First-principles data

* amorphous In-Ga-Zn oxide (In:Ga:Zn = 1:4:1), O atom (bonded to 3 Ga at 1.83 to 1.90 Å), defect-free, quenched sample 4: DFT (r2SCAN) (remark: such values missed their lab check; a learned potential made the glass) ¹⁷O quadrupole coupling constant (C_Q) 5.83 MHz, electric field gradient asymmetry parameter 0.37
* amorphous In-Ga-Zn-O (In:Ga:Zn = 1:3:6), O atom (bonded to 2 In and 2 Zn; 2.80 Å from the defect) at an O vacancy holding one H (charge +1; as H on metal; the missing O was bonded to 3 In and 1 Zn; nearest metals In at 2.2 Å, In at 2.5 Å, Zn at 2.5 Å, In at 2.5 Å and In at 3.0 Å): LAK on r2SCAN geometries (remark: such values missed their lab check; a learned potential made the glass) ¹⁷O quadrupole coupling constant (C_Q) 2.70 MHz
* a-InZnO (In:Zn = 1:1), O atom (bonded to 2 In and 2 Zn; 2.86 Å from the defect) at an O vacancy with one H 2.0 Å away (charge -1; as H on metal; the missing O was bonded to 1 In and 3 Zn; the metals nearest to the vacant site are In at 1.6 Å, Zn at 1.9 Å, Zn at 2.1 Å, Zn at 2.6 Å and Zn at 3.3 Å): DFT (r2SCAN) (remark: such values missed their lab check; a learned potential made the glass; it may ionize in a larger cell; metals trap two of the electrons, and in HSE06 such forms are almost never as stable as charge +1) ¹⁷O quadrupole coupling constant (C_Q) 1.19 MHz, electric field gradient asymmetry parameter 0.56
* amorphous In-Ga-Zn oxide (In:Ga:Zn = 5:1:3), O atom (bonded to 1 In, 1 Ga and 1 Zn; 3.28 Å from the defect) at an O vacancy holding one H (charge -1; as H on metal; the missing O was bonded to 2 In, 1 Ga and 1 Zn; nearest metals Ga at 1.8 Å, In at 2.1 Å, In at 2.2 Å, Zn at 2.2 Å and In at 3.5 Å): HSE06 on r2SCAN geometries (remark: such values missed their lab check; a learned potential made the glass; it may ionize in a larger cell; metals trap two of the electrons, and in HSE06 such forms are almost never as stable as charge +1) ¹⁷O quadrupole coupling constant (C_Q) 4.63 MHz